In7Te (Fm-3m, No. 225) / r2SCAN meta-GGA / interband ε2 (3 eV) 11 / interband ε2 (5 eV) 2.2
YPt2Zn4 (P4_2/mnm, No. 136) / r2SCAN meta-GGA / interband ε2 (3 eV) 12 / interband ε2 (5 eV) 5.4
HfNb2Cr8Al (R3m, No. 160) / r2SCAN meta-GGA / interband ε2 (3 eV) 21 / interband ε2 (5 eV) 11
Mg6RhAg5 (Immm, No. 71) / r2SCAN meta-GGA / interband ε2 (0.5 eV) 124 / interband ε2 (0.75 eV) 47 / interband ε2 (1 eV) 23 / interband ε2 (1.25 eV) 13 / interband ε2 (1.5 eV) 8.9 / interband ε2 (2 eV) 10
Zr4Ni3Pt (Pmm2, No. 25) / r2SCAN meta-GGA / interband ε2 (3 eV) 16 / interband ε2 (5 eV) 10
AgCu2SbS4 (I-42m, No. 121) / r2SCAN meta-GGA / interband ε2 (0.5 eV) 4.4 / interband ε2 (0.75 eV) 5.9 / interband ε2 (1 eV) 11 / interband ε2 (1.25 eV) 11 / interband ε2 (1.5 eV) 5.7 / interband ε2 (2 eV) 4.9
LaFe4B (P6/mmm, No. 191) / r2SCAN meta-GGA / interband ε2 (0.5 eV) 65 / interband ε2 (0.75 eV) 42 / interband ε2 (1 eV) 33 / interband ε2 (1.25 eV) 29 / interband ε2 (1.5 eV) 27 / interband ε2 (2 eV) 24
Mg2PdGa (P2_1/m, No. 11) / r2SCAN meta-GGA / interband ε2 (3 eV) 10 / interband ε2 (5 eV) 4.0
Y2ZrIr2In3 (Amm2, No. 38) / r2SCAN meta-GGA / interband ε2 (0.5 eV) 89 / interband ε2 (0.75 eV) 60 / interband ε2 (1 eV) 41 / interband ε2 (1.25 eV) 34 / interband ε2 (1.5 eV) 26 / interband ε2 (2 eV) 21
TiTa5Mo6 (Immm, No. 71) / r2SCAN meta-GGA / interband ε2 (0.5 eV) 58 / interband ε2 (0.75 eV) 35 / interband ε2 (1 eV) 31 / interband ε2 (1.25 eV) 29 / interband ε2 (1.5 eV) 16 / interband ε2 (2 eV) 15
Ba2IrCuN (P4/mmm, No. 123) / r2SCAN+rVV10 / interband ε2 (0.5 eV) 2.9 / interband ε2 (0.75 eV) 2.1 / interband ε2 (1 eV) 10 / interband ε2 (1.25 eV) 14 / interband ε2 (1.5 eV) 16 / interband ε2 (2 eV) 11
Sc6GeSe3S2 (C2/m, No. 12) / r2SCAN meta-GGA / interband ε2 (3 eV) 5.8 / interband ε2 (5 eV) 7.5
CaRh3ZnGa (P-6m2, No. 187) / r2SCAN meta-GGA / interband ε2 (3 eV) 6.6 / interband ε2 (5 eV) 5.8
Mo2Ni6Cu (P4_2/mnm, No. 136) / r2SCAN meta-GGA / interband ε2 (3 eV) 27 / interband ε2 (5 eV) 6.7
MgCu4Al3 (P4/mmm, No. 123) / r2SCAN meta-GGA / interband ε2 (3 eV) 13 / interband ε2 (5 eV) 5.3
Li2PdPtH6 (R-3, No. 148) / r2SCAN meta-GGA / interband ε2 (0.5 eV) 5.6 / interband ε2 (0.75 eV) 4.1 / interband ε2 (1 eV) 41 / interband ε2 (1.25 eV) 20 / interband ε2 (1.5 eV) 11 / interband ε2 (2 eV) 10
CaLaAl2Si2 (P-3m1, No. 164) / r2SCAN meta-GGA / interband ε2 (3 eV) 15 / interband ε2 (5 eV) 8.5
NbVPd2 (P4/mmm, No. 123) / r2SCAN meta-GGA / interband ε2 (0.5 eV) 90 / interband ε2 (0.75 eV) 69 / interband ε2 (1 eV) 52 / interband ε2 (1.25 eV) 38 / interband ε2 (1.5 eV) 30 / interband ε2 (2 eV) 22
Sc3Ni6Ga2 (Im-3m) / r2SCAN meta-GGA / interband ε2 (0.5 eV) 103 / interband ε2 (0.75 eV) 65 / interband ε2 (1 eV) 30 / interband ε2 (1.25 eV) 27 / interband ε2 (1.5 eV) 33 / interband ε2 (2 eV) 26
Mg2CuAg (P4/mmm, No. 123) / r2SCAN meta-GGA / interband ε2 (0.5 eV) 21 / interband ε2 (0.75 eV) 32 / interband ε2 (1 eV) 14 / interband ε2 (1.25 eV) 11 / interband ε2 (1.5 eV) 13 / interband ε2 (2 eV) 23
MgPt6In (P4/mmm) / r2SCAN meta-GGA / interband ε2 (3 eV) 13 / interband ε2 (5 eV) 6.3
Sr2RuRhSi2 (P-4m2, No. 115) / r2SCAN meta-GGA / interband ε2 (0.5 eV) 10 / interband ε2 (0.75 eV) 17 / interband ε2 (1 eV) 25 / interband ε2 (1.25 eV) 19 / interband ε2 (1.5 eV) 15 / interband ε2 (2 eV) 9.2
La2RuCu3 (Cm, No. 8) / r2SCAN meta-GGA / interband ε2 (0.5 eV) 77 / interband ε2 (0.75 eV) 58 / interband ε2 (1 eV) 41 / interband ε2 (1.25 eV) 36 / interband ε2 (1.5 eV) 32 / interband ε2 (2 eV) 24
PrPdSb2 (P4/nmm, No. 129) / r2SCAN+rVV10 / interband ε2 (0.5 eV) 94 / interband ε2 (0.75 eV) 47 / interband ε2 (1 eV) 35 / interband ε2 (1.25 eV) 25 / interband ε2 (1.5 eV) 15 / interband ε2 (2 eV) 10